First-principles data

DFT (r2SCAN) predicts that Ir-193 Moessbauer spectrometry of Ti8IrSi2 (C2/m) has a quadrupole splitting (Ir) of 2.57 mm/s, a field gradient Vzz (Ir) of 15.2 ×10²¹ V/m² and a field gradient's asymmetry (Ir) of 0.77.

DFT (r2SCAN) predicts that Ir-193 Moessbauer spectrometry of Fe2RhIr (P4/mmm) has a quadrupole splitting (Ir) of 0.14 mm/s, a field gradient Vzz (Ir) of 0.88 ×10²¹ V/m² and a field gradient's asymmetry (Ir) of 0.00.

r2SCAN+rVV10 gives Au-197 Moessbauer spectrometry of RbAgAuBr6 (P1) a quadrupole splitting (Au) of -0.33 mm/s, a field gradient Vzz (Au) of -2.90 ×10²¹ V/m² and a field gradient's asymmetry (Au) of 0.60.

DFT (r2SCAN) predicts that the 193Ir Mössbauer spectrum of Fe2IrPd (P4/mmm) has a quadrupole splitting (Ir) of 0.69 mm/s, a field gradient Vzz (Ir) of 4.46 ×10²¹ V/m² and a field gradient's asymmetry (Ir) of 0.00.

r2SCAN+rVV10 gives Au-197 Moessbauer spectrometry of SrGdAuTe2Se (Cmcm) a quadrupole splitting (Au) of -0.68 mm/s, a field gradient Vzz (Au) of -5.96 ×10²¹ V/m² and a field gradient's asymmetry (Au) of 0.65.